Calculated properties

| Compound | Space group | Case | Theory | Remark | Result |
|---|---|---|---|---|---|
| GaAlAs2 in the P-4m2 structure with 12.5% Mg occupancy of the Ga sublattice (1.4×10²¹ cm⁻³) | - | chemically ordered alloy, periodic neutral impurities, r2SCAN lattice of the undoped host, spin-orbit coupling neglected | DFT (r2SCAN) | not checked against measurements | valence-band shift ΔEv relative to the undoped crystal, aligned at the host cores 0.082 eV; spectral weight PKm(k) of the valence band edge state 96 %; Mg share of the VB edge 0.8 %; ΔEC on doping (host-core aligned) 0.223 eV; spectral weight retained by the conduction band edge 86 %; fraction of the conduction band edge state on magnesium 0.7 % |
| Cl at the Σ3 (111)[1-10] symmetric tilt grain boundary (coherent twin) in fcc Rh | - | substituting for Rh, 3.2 solute atoms per nm² | PBEsol + Landauer transport | the same calculation in r2SCAN missed its lab check on pure metals' clean boundaries; may not be converged | impurity-induced excess boundary resistance (resistance × area) 0.193 fΩ m²; specific resistance 0.271 fΩ m²; average reflection probability R 37.3 %; area-normalized Landauer conductance 1.377 ×10¹⁵ S/m² |
| bixbyite indium(III) oxide | Ia-3 | (Sn_{In}–V_{In}) defect complex, lowest-energy configuration for each charge state | hybrid DFT (HSE06) | not checked against measurements | relaxation volume in charge state -2 with the Fermi level at the valence band maximum 4.0 Å³; relaxation volume in charge state -2 with the Fermi level at the conduction band minimum -7.9 Å³; lowest (most negative or least positive) strain derivative of the formation energy among defect orientations, (001) biaxial tension, charge state -2, Fermi level at the valence band maximum -54 meV/%; (dE_f/dε_∥)_max over orientations, (001) biaxial strain, tension positive, q = -2, EF = E_VBM -28 meV/%; strain sensitivity of the defect formation energy under [110] uniaxial tensile stress, signed minimum over orientations (q = -2, Fermi level at VBM) -51 meV/%; max. dE_f/dε over orientations (uniaxial stress ∥ [110], tensile ε > 0, q = -2, EF = E_VBM) 18 meV/% |
| α-cristobalite SiO2(101) with 4.9 single silanols per nm² | - | reaction O-Ge(OEt)3* + H2O → O-Ge(OH)(OEt)2* + EtOH (co-reactant's ligand exchange; following O-H* + Ge(OEt)4 → O-Ge(OEt)3* + EtOH; the grafted Ge is bonded to one O of the surface), 1.63 nm² cell | transition-state theory on HSE06-D3(BJ)//r2SCAN+rVV10 | r2SCAN+rVV10 missed its lab check on barriers; a higher saddle may lie on the way; the products lie above the transition state | lg(k/s⁻¹) for passage over the barrier from the adsorbed state at 300 °C 3.7; lg(k/s⁻¹) for passage over the barrier from the adsorbed state at 400 °C 4.9 |
| ordered Ga0.75Al0.25P | P-43m | Ir_{Al}, ordered alloy | r2SCAN with HSE06 band edges | a lower state may be missing; such peaks were too low in GaN | emission peak energy for radiative electron capture in charge state +1 0.93 eV |
| SiH3SiH2SiH2 adsorbed on Si-terminated tetragonal WSi2(112) precovered with 14.5 F per nm² | - | 1.24 nm² cell | rev-vdW-DF2 | the surface itself rearranges; the layer rearranges into a higher form than its reference, and a lower one may exist; the layer has a lower arrangement that the search missed; may include a further rebuilding of the surface | shortest bond between an Si atom of the adsorbate and an Si atom of the surface 2.35 Å; longest Si-H bond length in the adsorbate 1.50 Å; adsorbate Si–Si bond length 2.35 Å |
| clean TiN(100) | - | surface Ti atom (bonded to 5 N, and to Al of the adsorbate; 0.1 Å below the adsorbate-free surface's top heavy atom) beside the adsorbed product of the step AlMe2Cl → AlMeCl* + Me*, 0.86 nm⁻² coverage | r2SCAN+rVV10 | the program warned about the relaxation's electronic state; the product may have lower forms | minimum bond distance r_min(Ti–N) 2.02 Å; max. Ti-N bond distance 2.26 Å; Ti–Al bond length to the adsorbate 2.61 Å |
| Al(CH3)3 adsorbed on aluminum-terminated Al3Ti(110) after deposition of 17.1 at./nm² of aluminum | - | slab cell with a surface area of 1.4 nm² | r2SCAN+rVV10//rev-vdW-DF2 | the same calculation in rev-vdW-DF2 missed its lab check on clean surfaces | binding energy to the surface (negative if bound) -0.69 eV |
| gas-phase dissociative ionization e⁻ + SbH(iPr)2 → SbH(iPr) + iPr⁺ + 2 e⁻ | - | - | B2GP-PLYP-D3(BJ)//ωB97X-D3(BJ) | not checked against measurements | reaction threshold energy from thermochemistry at 0 K 9.49 eV |
| clean GaN(10-10) | - | reaction Al(CH3)3(g) → Al(CH3)2* + CH3* (dissociative adsorption; Al(CH3)2 goes to the N atom and CH3 to the Ga atom) at two top atoms that face each other across a trough (bare Ga and bare N), 1.32 nm² cell | ωB97M-V//r2SCAN+rVV10 | not checked against measurements | E_ads before reaction (negative = bound) -2.23 eV; overall reaction energy, from the separated reactants to the product -2.51 eV |
| thermal ALD of NiSi on Ni/Si-terminated NiSi(010) (axes b < a < c) from NiCp2, then Si2H6 | - | doses: 10 Pa for 2 s then 100 Pa for 10 s, with 5 s purges | a mean-field microkinetic model on r2SCAN+rVV10//rev-vdW-DF2 (worse than guessing on published processes) | this model missed its lab check; growth from the precursor alone may be false; the model has no sink for the precursor's carbon, so any that stays limits growth; no growth of NiSi; that may be false, as this functional puts deposition too far uphill | net growth per cycle (GPC) of Ni at 100 °C 0.00 atoms/nm²; net growth per cycle (GPC) of Si at 100 °C 0.0064 atoms/nm² |
| splitting of Ti(OH)2F-OTi(OH)3 (TiO2 model cluster) at the Ti–O bond by H2O2 (its O–O bond remaining unbroken) under aqueous conditions | - | 3 additional explicit water molecules, 1 M etchant, pathway in which the metal first binds the incoming group | ωB97M-V/SMD//B3LYP-D4 | this method missed its lab check; includes the metal's uptake of water; the metal may hold too few waters; forms with a further bridge, which can be much lower, were left out | G_rel of intermediate 3 (bond intact, new non-H2O ligand on metal, zero at separated reactants, 25 °C) -42.3 kJ mol⁻¹; TS4 Gibbs energy ΔG referenced to the separate reactants at 25 °C (Ti–O bond rupture) -10.3 kJ mol⁻¹; ΔGPC relative to isolated reactants (T = 25 °C) -20.3 kJ mol⁻¹ |
| nitrided SiO2 on the polar faces of 4H-SiC | - | interstitial H (charge +1; 1.5 Å into the amorphous SiO2 from the interface at the Si face (0001) of 4H-SiC; nearest its centre are H at 0.0 Å, C at 1.1 Å and H at 1.7 Å) in a stack | PBEsol on HSE06 geometries | atoms' shifts narrowly missed their lab check; one small model of the interface; includes a wider rearrangement of the stack; atoms move off their sites | defect-induced initial-state C 1s CLS of a single atom at 1.1 Å from the centre of the defect -0.35 eV; defect-induced Si 2p XPS binding energy shift in the initial-state approximation for the one atom of the lower-valued of 2 types located 2.5 Å from the center of the defect 0.29 eV; initial-state ΔBE(Si 2p) due to the defect (single atom, higher ΔBE of 2 site types 2.5 Å from defect center) 0.58 eV; defect-induced initial-state O 1s CLS of a single atom at 2.5 Å from the centre of the defect 0.31 eV; defect-induced initial-state C 1s CLS of a single atom at 2.8 Å from the centre of the defect 2.42 eV; defect-induced initial-state Si 2p CLS of a single atom at 3.0 Å from the centre of the defect 0.73 eV |
| amorphous In-Ga oxide (In:Ga = 1:1) | - | O atom (bonded to 2 In and 1 Ga; 3.42 Å from the defect) at an O vacancy (charge 0; the missing O was bonded to 3 In and 1 Ga; nearest metals In at 1.6 Å, In at 2.0 Å, Ga at 2.4 Å, In at 2.4 Å and In at 3.7 Å) | DFT (r2SCAN) | not checked against measurements; a learned potential made the glass; with the core hole its sign may differ | O 1s BE shift (initial state only) vs. mean O BE of the defect-free film -0.34 eV; O 1s binding energy shift in the initial-state approximation, relative to the same atom without the defect -0.17 eV |
| hydroxylated monoclinic HfO2(-111) with terminal and bridging OH densities of 2.3 and 2.3 nm⁻² respectively | - | band of the Al-C stretch of CH3 bonded to Al and Hf (mixed with the Al-O stretch of OH bonded to Al and Hf; one mode per cell) at the reacting site after the step O-H* + AlMe3 → O-AlMe2* + CH4, 1.3 nm² per periodic cell | DFT-PBEsol | not checked against measurements; the product may have lower forms | absolute IR intensity A per cell (E-field perpendicular to the surface) 1.9 km/mol |
| otherwise H-covered Ge(110) | - | reaction F* + H* → HF(g) (recombinative desorption) at two top atoms that face each other across a trough (Ge-F and Ge-H), 1.36 nm² cell | HSE06-D3(BJ)//r2SCAN+rVV10 | not checked against measurements | ΔE to the non-interacting products (reaction energy) 1.99 eV; energy of reaction to the adsorbed products (desorption not included) 1.80 eV; ΔE_des of the gaseous product 0.19 eV |
| Co (cobalt) | P6_3/mmc | uniaxial deformation normal to the (11-20) planes, Poisson effect suppressed | DFT-PBEsol | past the first instability in PBEsol | spacing of the Co-Co neighbours stretched most by the load at 60% strain in tension 3.932 Å |
| gaseous SiMe2I2 | - | name: diiododimethylsilane | G0W0@ωB97X-D3(BJ)//ωB97X-D3(BJ) | - | BE of occupied level 7 (levels counted from the highest, degeneracies grouped) 12.2 eV; BE of occupied level 8 (levels counted from the highest, degeneracies grouped) 14.6 eV; BE of occupied level 9 (levels counted from the highest, degeneracies grouped) 15.1 eV; BE of occupied level 10 (levels counted from the highest, degeneracies grouped) 16.1 eV |
| β-gallium(III) oxide | - | (Ca_{Ga}–V_{O}) defect complex, CN(Ga site) = 4 O at 1.84 Å on average, CN(O site) = 3 Ga at 1.91 Å on average, total moment 1 μ_B in the +2 charge state and 0 μ_B in the +1 charge state, using the metastable structure of the +1 charge state | HSE06 + one-dimensional multiphonon theory | other routes probably dominate; such values missed their lab check badly, and real capture can be far faster | direct MPE electron capture cross section at room temperature (initial charge +2) 2.4e-24 cm²; direct MPE electron capture cross section at 450 K (initial charge +2) 1.1e-22 cm²; nonradiative electron capture coefficient at room temperature, direct multiphonon emission, for a center initially in charge state +2 5.4e-17 cm³/s; Ea of the electron capture cross section around 300 K, defect initially in charge state +2 0.22 eV |
| Mo_i in amorphous ZrO2 | - | q = +6, EF = Eg/2 above the VBM, average of the lowest-energy sites of all cells | PBEsol on r2SCAN geometries | not checked against measurements; a learned potential made the glass | heat of solution relative to bulk Mo 0.40 eV; E_sol vs. isolated Mo atom -6.72 eV |
| decomposition of SiH3Cl* to SiH3* + Cl* on Ru/Si-terminated RuSi(110) in the CsCl structure type, preloaded with 13.4 O/nm² | - | slab cell with a surface area of 0.97 nm² | harmonic transition-state theory on RPBE//rev-vdW-DF2 | the layer has a lower arrangement that the search missed; the barrier may be too high, as the path starts above the reactants' lowest state; the surface itself rearranges; counts from the reactant's rearranged layer; the top may be too high, as its layer is in a higher form than the reactant's; may include a further rebuilding of the surface | log10 of the probability of reaction per impinging gas molecule at 300 °C, provided the layer does not block it -32.6 |
| Ba-doped polar orthorhombic Hf0.5Zr0.5O2 (Pca2₁) with Ba on 3.12% of cation sites and charge-compensating vacancies on 1.56% of O sites | - | in-plane cell vectors of the polar phase's (001) plane scaled by -2% biaxial strain, own orientation of lowest energy, one special quasi-random Zr16Hf15BaO63 cell | DFT (LDA) | not checked against measurements | min(apc, bpc, cpc) 4.899 Å; intermediate pseudocubic lattice constant 5.113 Å; longest edge of the pseudocubic cell 5.236 Å |
| amorphous gallium zinc oxide with an atomic Ga:Zn ratio of 1:2 | - | Zn atom (bonded to 4 O; 2.46 Å from the defect) at an O vacancy holding one H (charge -1; as H on metal; the missing O was bonded to 1 Ga and 2 Zn; nearest metals Zn at 1.5 Å, Ga at 1.6 Å, Zn at 1.9 Å, Ga at 3.2 Å and Zn at 3.2 Å) | DFT (r2SCAN) | not checked against measurements; a learned potential made the glass; metals trap two of the electrons, and in HSE06 such forms are almost never as stable as charge +1; without the cell's charged background, about 0.2 eV higher per unit of positive charge; with the core hole its sign may differ | Zn 1s BE shift (initial state only) vs. mean Zn BE of the defect-free film -0.10 eV; Zn 1s binding energy shift in the initial-state approximation, relative to the same atom without the defect -0.15 eV |
| wurtzite AlN | P63mc | Hf on Al's site next to Y on Al's site, charge -1, spin 1, about Cs symmetry, nucleus: Al with 4 N at 1.86 to 1.93 Å, 3.05 Å from the atom with the most spin | PBEsol on HSE06 geometries | - | ²⁷Al quadrupolar coupling constant -3.22 MHz; net unpaired spin inside the atomic Voronoi polyhedron 0.015 electrons |
| reaction Cu(CF3C(O)CC(CF3)O)(cod)* → Cu(cod)* + CF3C(O)CC(CF3)O* on Cu(111) | - | cod: 1,5-cyclooctadiene | harmonic transition-state theory on optB88-vdW//rev-vdW-DF2 | the same calculation in rev-vdW-DF2 missed its lab check on barriers; a lower minimum than the products' lies just after the saddle; no saddle, as the path falls straight to the products | log10 kb (s⁻¹ per site, unit coverages) at 300 °C 12.5 |
| aqueous Zr(OH)3-OZr(OH)3 + H3PO4 reaction (Zr–O cleavage, ZrO2 cluster model) | - | 1 supplementary explicit water, [etchant] 1 mol/L, the new group coordinating to the metal as the first step | ωB97M-V/SMD//B3LYP-D4 | this method missed its lab check; includes the metal's uptake of water; the metal may hold too few waters; forms with a further bridge, which can be much lower, were left out | ΔG of the reactant complex vs. separated reactants (25 °C) -39.8 kJ mol⁻¹; ΔG for forming the first intermediate, with the bond unbroken and a new non-water ligand on the metal, from the separate reactants at 25 °C -90.9 kJ mol⁻¹; relative Gibbs energy of TS2 (hydrogen transfer, 25 °C, separated reactants as zero) -68.5 kJ mol⁻¹; second-intermediate free energy referenced to the free reactants (bond not yet broken, entering group other than water bonded to the metal, 25 °C) -88.0 kJ mol⁻¹; ΔG(isolated reactants → TS3) at 25 °C with the Zr-O bond forming in TS3 -70.4 kJ mol⁻¹; G_rel of intermediate 3 (bond intact, new non-H2O ligand on metal, zero at separated reactants, 25 °C) -109.4 kJ mol⁻¹ |
| an O vacancy with added F near the interface of HfO2 on Si(001) | - | 1.1 Å into the amorphous HfO2 from interface 1, the upper (001) face of Si against HfO2 | hybrid DFT (HSE06) | one site in one model | net spin magnetic moment in charge state 0 1 μB; shortest bond distance from the F atom, to a neighbouring Hf, charge state 0 2.105 Å; IAO charge of the F atom, charge state 0 -0.52 e; maximum Hirshfeld spin moment on a single atom (Si), charge state 0 0.49 μB |
| rutile germania | P4_2/mnm | (Al_{Ge}–Al_{Ge}) defect complex, charge 0, spin 1, about Cs symmetry, nucleus: O with 3 Ge at 1.89 to 1.90 Å, 4.84 Å from the atom with the most spin, mean of 2 alike | r2SCAN on HSE06 geometries | - | ¹⁷O quadrupolar coupling constant CQ 7.13 MHz; net unpaired spin inside the atomic Voronoi polyhedron 0.037 electrons |
| amorphous InGaZnO4 with 6.9 OH per nm² | - | band of the Ga-O stretch of OH bonded to Ga (mixed with the motion of the slab's own bonds; the higher in wavenumber of 2 such; one mode per cell) at the reacting site after the step O-H* + AlMe3 → O-AlMe2* + CH4, 1.2 nm² cell | r2SCAN+rVV10 | one small patch, and a learned potential made the glass; the product may have lower forms | average length of the bonds undergoing the stretching vibration 1.792 Å; Cartesian spring constant between the bonded atoms along the internuclear axis 19.5 eV/Å²; contrib. of named motion to band 62 % |
| OH⁻ formation from TaF4(OH) by gas-phase DEA with loss of neutral TaF4 | - | - | CCSD(T)//ωB97X-D3(BJ) | not checked against measurements | reaction threshold energy from thermochemistry at 0 K 3.24 eV |
| gaseous AsI | - | name: arsenic monoiodide | binary-encounter-Bethe (BEB) theory on Hartree-Fock orbitals with an ωB97M-V threshold | this method missed its lab check | total electron-impact ionization cross section at the peak 9.68 Å² |
| shorted capacitor of wurtzite Al0.67Sc0.33N (0001) on Mo(110) and under Ru(0001) | - | 8 cation planes thick, ordered alloy with zigzag chains of the rarer cation, bcc Mo and hcp Ru strained to fit the film, abrupt single-domain model, polarized away from the top interface | PBEsol on r2SCAN+rVV10 geometries | the same calculation in HSE06 missed its lab check | n-type Schottky barrier with polarisation pointing away from the interface 1.27 eV; EC − EF at the interface that the polarisation points towards 1.10 eV; hole barrier height for polarization directed away from the interface 1.50 eV; φBp at the interface where P points from the film into the electrode 1.68 eV |